When an In atom (bonded to 5 O at 2.06 to 2.30 Å) in amorphous In-Ga-Zn-O (In:Ga:Zn = 1:1:2) (quenched structure 6, no defects) is calculated with r2SCAN (remark: such values missed their lab check, which had only other elements; a learned potential made the glass), the ¹¹⁵In quadrupolar coupling constant C_Q is -138 MHz and the asymmetry parameter of the nuclear quadrupole interaction is 0.12.
We ran r2SCAN on an O atom (bonded to 1 In and 2 Ga; 3.95 Å from the defect) at an O vacancy holding two H (charge +2; as one H on metal and a hydroxyl; the missing O was bonded to 2 In and 1 Zn; nearest metals In at 2.0 Å, Zn at 2.5 Å, Zn at 2.8 Å, Zn at 3.7 Å and Ga at 4.0 Å) in amorphous InGaZnO4 of low density (4.75 g/cm³) (remark: such values missed their lab check; a learned potential made the glass; includes a lasting rearrangement of the glass) and found that its electric quadrupole coupling constant C_Q of the O-17 nucleus is 5.24 MHz and its asymmetry parameter of the nuclear quadrupole interaction is 0.33.
When bond cleavage in gaseous ZnH(NH2)⁻ yielding Zn(NH2)⁻ and a neutral H atom is calculated with ωB97M-V//ωB97X-D3(BJ) (remark: not checked against measurements; more diffuse functions might bind the anion more; the ion is at best metastable), the dissociation energy (T = 0 K) is 1.88 eV.
We ran ωB97M-V//r2SCAN+rVV10 on Ti(NMe2)4 adsorbed on Si(111), with one H on each top Si atom (not dissociated, surface concentration 0.87E14 cm-2) (remark: not checked against measurements) and found that its E_ads (negative for stable adsorption) is -0.66 eV.
When the reaction H* + H* → H2(g) (recombinative desorption) at the two atoms of one dimer (Si-H and Si-H) on H-terminated Si(001)-(2×1) with a nearby top-layer Ge atom (one atom, nearest equivalent site not bonded to the reaction site) (surface cell area 2.36 nm²) is calculated with transition-state theory on HSE06-D3(BJ)//r2SCAN+rVV10 with a ωB97M-V cluster correction (remark: r2SCAN+rVV10 missed its lab check on barriers), the log10[k(400 °C)/s⁻¹] is -7.5, the log10[k(600 °C)/s⁻¹] is -2.7, the log10[k(800 °C)/s⁻¹] is 0.3 and the log10[k(1000 °C)/s⁻¹] is 2.4.
We ran HSE06 on r2SCAN geometries on an O atom (neighbours Ga at 1.86 Å (which has 3 O), Zn at 2.12 Å (5 O), In at 2.20 Å (5 O), In at 2.20 Å (6 O); 2.69 Å from the defect) at an O vacancy (charge +1; the missing O was bonded to 2 Ga and 1 Zn; nearest metals Ga at 1.6 Å, Ga at 1.9 Å, Zn at 2.1 Å, Zn at 3.0 Å and In at 3.2 Å) in amorphous In-Ga-Zn oxide (In:Ga:Zn = 2:1:2) (remark: not checked against measurements; a learned potential made the glass; this form is never the stable one in HSE06) and found that its oxygen-17 isotropic hyperfine coupling (HFC) is -43.9 MHz, its ¹⁷O HFC tensor principal value of least magnitude is -34.9 MHz, its intermediate-magnitude principal component of the oxygen-17 hyperfine interaction is -35.3 MHz and its principal ¹⁷O hyperfine coupling constant of largest magnitude is -61.4 MHz.
We ran r2SCAN on titanium disilicide in Fddd (C54 structure, axes b < a < c, in biaxial tension in (001), equal strains in the plane, free along its normal) and found that its strain energy E_s at biaxial strain ε = 0.8% is 1.9 meV per atom, its strain energy E_s at biaxial strain ε = 2% is 11.4 meV per atom, its strain energy E_s at biaxial strain ε = 4% is 42.2 meV per atom, its strain energy E_s at biaxial strain ε = 6% is 87.8 meV per atom, its strain energy E_s at biaxial strain ε = 8% is 144.5 meV per atom and its strain energy E_s at biaxial strain ε = 10% is 209.5 meV per atom.
We ran r2SCAN+rVV10 on Hf-substituted anatase TiO2 (1 Hf on Ti sites per 8 formula units) ((101) film at -2% biaxial strain, space group Cm, the ideal anatase cell's axes) (remark: this method missed its lab check; r2SCAN+rVV10 missed a lab check of how strain shifts anatase's soft mode) and found that its soft TO mode frequency for E ∥ a is 201 cm^-1, its soft-mode frequency ω_s in the b direction is 138 cm^-1, its c-axis soft-mode frequency is 312 cm^-1, its soft-mode fraction of the ionic dielectric constant along a is 0.20, its fraction of the b-axis ionic permittivity due to the soft mode is 0.13 and its ratio of the soft-mode dielectric strength to the ionic permittivity along c is 0.31.
When Sn_In in zincblende indium monoarsenide in F-43m (+1 charge state, 1 × 10²⁰ defects per cm³, excluding phonon scattering by free carriers) is calculated with PBEsol (partly with r2SCAN force constants) + T-matrix and Boltzmann transport (remark: the same calculation in r2SCAN missed its lab check on dopants that give free carriers; the host's gap nearly or wholly closes in this functional), the LTC at 300 K with the defect modelled solely by its mass difference ΔM is 20.8 W m-1 K-1.
We ran r2SCAN+rVV10 on an N atom (in C10H26HfN3; bonded to 2 C and Hf; one of 2 alike) of the adsorbed product of the step O-Hf(NEt2)3* → O-Hf(NHEt)(NEt2)2* + CH2=CH2 (earlier: Hf(NEt2)4 binds at O-H and loses NEt2 as HNEt2) on α-cristobalite SiO2(101) with 4.9 single silanols per nm² (coverage 0.61 per nm²) (remark: the product may have lower forms) and found that its shortest N-C bond distance is 1.45 Å, its max. N-C bond distance is 1.46 Å, its nitrogen–hafnium bond length is 2.02 Å and its vertical distance above the highest heavy atom of the adsorbate-free surface is 2.6 Å.
We ran r2SCAN + Boltzmann transport on Mo/Si-terminated A15 Mo3Si(100) with a flat, clean surface ((1×1) surface cell) (remark: this method missed its lab check on pure metals) and found that its complement of the specularity parameter, 1 - p (0 for specular scattering) is 0.117, its Δρ·d per surface, thick-film limit, averaged over current directions is 2.33 μΩ cm nm, its thick-film resistivity increase times thickness per surface for current along the lower-resistivity of two perpendicular in-plane axes is 2.22 μΩ cm nm, its surface-scattering resistivity contribution times thickness, per surface of a thick film, with current along the more resistive of two perpendicular in-plane directions is 2.43 μΩ cm nm, its complement of the specularity parameter, 1 - p, before structural relaxation (0 for specular scattering) is 0.122 and its (ρ − ρ_bulk)·d per surface of a thick film in the fully diffuse limit is 19.95 μΩ cm nm.
We ran r2SCAN+rVV10 on the reaction HfCp(NMe2)3 → C11H22HfN3* + H* (by C-H scission; HfCp(NMe2)3 = (cyclopentadienyl)tris(dimethylamido)hafnium) at a full inhibitor layer of ethanethiol (bound by EtSH → C2H5S* + ½ H2; 6.3 per nm²), less one molecule per cell, on bare Ru(0001) slab (1.57 nm² surface unit cell) (remark: an unconfirmed saddle; the inhibitors move aside, over an unknown barrier) and found that its TS bond length of the reacting C–H pair is 2.06 Å, its TS bond length of the reacting H–Ru pair is 3.42 Å and its TS bond length of the reacting C–Ru pair is 3.80 Å.